Computed values

Compound & Space group & System & Functional & Remark & Result \\
\hline
a-InGaZnO4 (low density, 5.53 g/cc) & - & In atom (bonded to 6 O at 2.05 to 2.35 Å), quenched structure 5, no defects & r²SCAN with semicore states & such values missed their lab check, which had only other elements; a learned potential made the glass & C_Q (e²qQ/h) of ¹¹⁵In -152 MHz \\
single titanium atom supported on bare α-Al2O3(0001) & - & no reaction with the surface & rev-vdW-DF2 & the same calculation in r2SCAN+rVV10 missed its lab check & E_bind vs. free atom (> 0 if bound) 3.48 eV \\
HfZrO4 & Pc & (C_O + C_O) complex, polar orthorhombic phase, alternating Hf and Zr (001) planes, charge state 0, at the O site coordinated by 2 Hf (2.12–2.24 Å) and 2 Zr (2.15–2.26 Å) and the O site coordinated by 2 Hf (2.13–2.25 Å) and 2 Zr (2.13–2.26 Å) & r2SCAN & such values missed their lab check, which had only other elements & initial-state Zr 3d ΔBE referenced to the defect-free host (1 atom, distance to defect center 2.1 Å, algebraic minimum over 2 nonequivalent sites at that distance) -1.32 eV; initial-state ΔE_B(Zr 3d) w.r.t. perfect crystal (one atom at r = 2.1 Å from defect center, higher-valued of 2 site types at this r) -0.96 eV; initial-state Hf 4f core-level shift ΔE_B with respect to the perfect crystal for the atom at 2.9 Å from the defect centre 0.03 eV; initial-state Hf 4f core-level shift ΔE_B with respect to the perfect crystal for the atom at 3.0 Å from the defect centre 0.00 eV; initial-state Hf 4f core-level shift ΔE_B with respect to the perfect crystal for the atom at 3.1 Å from the defect centre 0.14 eV; initial-state Hf 4f core-level shift ΔE_B with respect to the perfect crystal for the atom at 3.2 Å from the defect centre 0.08 eV \\
gas-phase dissociative ionization e⁻ + W(CO)4(CNMe) → W(CO)4⁺ + CNMe + 2 e⁻ & - & CNMe: methyl isocyanide & B2GP-PLYP-D3(BJ)//ωB97X-D3(BJ) & not checked against measurements & thermochemical reaction threshold ΔE(0 K) 10.58 eV \\
Si dangling bond (backed by two Si and one Ge) with P in place of the Si near the interface of HfO2/SiO2 on Si0.75Ge0.25(001) strained to Si & - & 0.5 Å into the Si0.75Ge0.25 from interface 1, its upper (001) face against SiO2 & HISS & one site in one model; not checked against measurements & passivation reaction energy (negative if exothermic) exchanging atoms with black P and Si (Fermi level at mid-gap of Si0.75Ge0.25) -1.26 eV \\
vacuum-separated HfO2 (011) slab containing 8 cation layers and constructed from the monoclinic structure (space group P21/c) & - & equilibrium in-plane lattice, per-area values based on the as-cut area, adsorbate-free & r²SCAN+rVV10 & not checked against measurements & lower principal in-plane strain from the bulk's lattice (positive if tensile) -1.29 %; higher principal in-plane strain from the bulk's lattice (positive if tensile) 1.26 %; energy gained by relaxing the in-plane lattice 6.9 meV per cation \\
TaC & Fm-3m & one O atom captured by the Ta monovacancy, O coordination: 5 Ta, host C off-site & RPBE on rescaled r²SCAN geometries & not checked against measurements & binding energy of interstitial oxygen to the vacancy excluding ZPE (positive for attraction) 3.03 eV; E_b(O–vacancy) for interstitial O (positive = bound, incl. r²SCAN ZPE) 3.08 eV \\
reaction C3F6(g) + e⁻ → CF3CCF2⁺(g, rearranged) + F⁻(g) + e⁻ & - & parent molecule: hexafluoropropene & B2GP-PLYP-D3(BJ)//ωB97X-D3(BJ) & not checked against measurements & thermochemical reaction threshold ΔE(0 K) 9.38 eV \\
non-crystalline In–Ga–Zn oxide with [In]:[Ga]:[Zn] = 1:2:1 & - & O atom (bonded to 1 In, 2 Ga and 1 Zn at 1.88 to 2.23 Å), quenched structure 4, no defects & r2SCAN & such values missed their lab check; a learned potential made the glass & C_Q(¹⁷O) 1.13 MHz; EFG asymmetry parameter η 0.79 \\
α-cristobalite SiO2(101) slab terminated by 4.9 single Si–OH groups per nm² of surface & - & etch step (*CH2)(*O)2SiF + HF(g) + HF(g) → (*CH2)(*O)SiF2 + *OH + HF(g) (HF breaking the Si-O back bond, with a second HF as the proton's relay; CH2 in place of one of the site's O neighbours), simulation cell of 1.63 nm² & HSE06-D3(BJ)//r²SCAN+rVV10 with a ωB97M-V cluster correction & not checked against measurements; a better way to the gas may need less & desorption energy of the gas-phase product 0.50 eV \\
bare TiN(100) surface & - & tricarbonyl(trimethylenemethane)ruthenium adsorbed on a full inhibitor layer of 1,2,4-triazole (bound by triazole → C2H2N3* + ½ H2; 5.6 per nm²), less one molecule per cell,, A = 1.78 nm² per cell & transition-state theory on rev-vdW-DF2//r²SCAN+rVV10 & not checked against measurements; with estimated vibrations & activation energy for molecular desorption from the Arrhenius equation at 250 °C 0.60 eV; common logarithm of k_des in s⁻¹ for the molecularly adsorbed species leaving intact at 150 °C 10.3; common logarithm of k_des in s⁻¹ for the molecularly adsorbed species leaving intact at 250 °C 11.7; common logarithm of k_des in s⁻¹ for the molecularly adsorbed species leaving intact at 350 °C 12.7 \\
HfF4(100) & - & reaction Hf(HCOO)3* + F* + HCOOH(g) → Hf(HCOO)4* + HF(g) at a top Hf atom (originally bonded to 6 F), 1.52 nm² cell & HSE06-D3(BJ)//r²SCAN+rVV10 & not checked against measurements; a state may be metastable & ligand uptake energy (negative = exothermic) 0.79 eV \\
beta-Si3N4 & P63/m & Al on Si's site next to interstitial H, charge 0, C1 symmetry, local vibrational mode: the 4th highest of 5, mostly of atoms other than the defect's H, in a phonon gap & r2SCAN & its lab check passed, but had no case like this & change in harmonic wavenumber upon deuteration at the defect's H site -23.5 cm-1; H/D wavenumber ratio in the harmonic approximation on deuteration of the defect 1.030; harmonic ¹⁴N → ¹⁵N isotope shift for an N atom 1.06 Å from the defect H atom -17.9 cm-1 \\
conversion of one Mo(PF3)6(g) with 6 N2O(g) to Mo(s), releasing 6 POF3(g) and 6 N2(g) & - & - & r²SCAN+rVV10//rev-vdW-DF2 & this method missed its lab check, putting depositions too far uphill & ΔE_elec of reaction -16.88 eV; Δ_rG at 200 °C, p_i = 1 bar for every gas -20.76 eV; Δ_rG at 300 °C, p_i = 1 bar for every gas -21.48 eV; Δ_rG at 400 °C, p_i = 1 bar for every gas -22.20 eV \\
the gas-phase ion-pair formation e⁻ + IrMeCl2 → IrMeCl⁺ + Cl⁻ + e⁻ & - & - & CCSD(T)//ωB97X-D3(BJ) & not checked against measurements & thermochemical reaction threshold ΔE(0 K) 8.76 eV \\
Ti(OH)4(H2O)2 + C3H7NO2 = Ti(C3H6NO2)(OH)3(H2O) + 2 H2O (aqueous) & - & ligand, in any protonation state: β-alaninate & PBE0-D3(BJ)/SMD//B3LYP-D4 with no outer waters & not checked against measurements, and ωB97M-V/SMD's mean absolute error on binding constants is 8.1 log units & logarithm of the equilibrium constant (log_10 K) at 25 °C 5.2 \\
Pd5Al3 & Pbam & after r2SCAN structural relaxation, unit cell with c < a < b & r²SCAN with spin–orbit coupling & - & a-axis ρ₀λ figure of merit in the constant-mean-free-path approximation 20.7 ×10⁻¹⁶ Ω m²; (ρ₀λ)_b, constant mean free path 18.1 ×10⁻¹⁶ Ω m²; ρ₀λ product along c (constant mean free path approximation) 15.2 ×10⁻¹⁶ Ω m²; ρ·λ (constant-MFP model, with ρ taken as 3/Tr σ) 17.7 ×10⁻¹⁶ Ω m² \\
the reaction CO2* → CO* + O* on Si-terminated tetragonal MoSi2(112) precovered with 12.1 O per nm² & - & 1.24 nm² cell & RPBE//rev-vdW-DF2 & the layer has a lower arrangement that the search missed; the barrier may be too high, as the path starts above the reactants' lowest state; the surface itself rearranges; the layer rearranges into a higher form than its reference, and a lower one may exist; may include a further rebuilding of the surface; it binds differently on the clean surface & ΔΔE_TS (covered − clean, each vs. gas phase) 0.82 eV \\
solid Ti(C5H5)2(CH3Se)2 (CH3Se has SMILES C[Se-]) & - & molecular crystal structure, sp. gr. P41212, primitive cell containing 4 f.u. & r²SCAN-D4//rev-vdW-DF2 & the same calculation in rev-vdW-DF2 missed its lab check on differences between like compounds; melting and decomposition are ignored; this method overstates metal-organics' vapor pressures, on average over tenfold & log10(p_vap/Pa) at 25 °C -3.0; log10(p_vap/Pa) at 150 °C 2.5; log10(p_vap/Pa) at 200 °C 3.9; log10(p_vap/Pa) at 250 °C 4.9; sublimation point at 1 Torr 411 K \\
Si0.5Ge0.5(100)-(2×1):Cl (one Cl per dimer atom) & - & etch step (*Ge)2SiCl2 + HCl(g) → (*Ge)SiCl3 + *GeH (HCl breaking the Si-Ge back bond; once the site has reacted with 1 Cl2), Si site with initial bond lengths Si-Cl 2.03, 2.09 Å and Si-Ge 2.37, 2.43 Å, breaking the 2.37 Å bond, 1.22 nm² cell & transition-state theory on HSE06-D3(BJ)//r²SCAN+rVV10 with a ωB97M-V cluster correction & r2SCAN+rVV10 missed its lab check on barriers; a lower path may exist; includes the strain of a crowded layer; one random arrangement of the alloy; other bonds change too & log10 of the forward rate per vacant site (s⁻¹) from the gas at a reactant partial pressure of 1 Torr and 25 °C -28.3; log10 of the forward rate per vacant site (s⁻¹) from the gas at a reactant partial pressure of 1 Torr and 250 °C -15.2; log10 of the forward rate per vacant site (s⁻¹) from the gas at a reactant partial pressure of 1 Torr and 600 °C -8.1; log₁₀[k(25 °C)/s⁻¹] for reaction from the adsorbed complex -21.8; log₁₀[k(250 °C)/s⁻¹] for reaction from the adsorbed complex -7.8 \\
gas-phase dissociative ionization e⁻ + AlMeI2 → AlI2 + CH3⁺ + 2 e⁻ & - & - & r²SCAN-D4//ωB97X-D3(BJ) & not checked against measurements & thermochemical reaction threshold ΔE(0 K) 13.27 eV \\
wurtzite ZnO with Ca on 8.33% of the cation sites & - & (0001) film at +3% biaxial strain, one quasi-random Zn44Ca4O48 cell & PBEsol & not checked against measurements & static dielectric constant perpendicular to c at fixed strain 10.33; static dielectric tensor component ε_33 at fixed strain 11.92 \\
CH2NCH2* dissociation to CH2NCH* + H* at the (111) surface of copper & - & - & harmonic transition-state theory on rev-vdW-DF2 & this method missed its lab check on barriers & log10(k_f/s⁻¹) at 200 °C 2.1; log10(k_f/s⁻¹) at 300 °C 4.2; log10(k_f/s⁻¹) at 400 °C 5.6; log10 of the reverse rate constant in s⁻¹ at 300 °C, per site at unit coverages 8.6 \\
4H-SiC(11-20) with H on all other sites & - & reaction C3H8(g) → CH(CH3)2* + H* (dissociative adsorption; CH(CH3)2 goes to the Si atom and H to the C atom) at two bonded surface atoms (bare Si and bare C), A = 1.07 nm² per surface cell & r²SCAN+rVV10 & - & difference in zero-point energy between the transition state and the adsorbed state -0.13 eV; zero-point energy correction to the transition-state energy relative to the separated reactants -0.14 eV; zero-point correction to E_ads before reaction -0.02 eV; change in the product's energy relative to the separated reactants on including ZPE -0.01 eV \\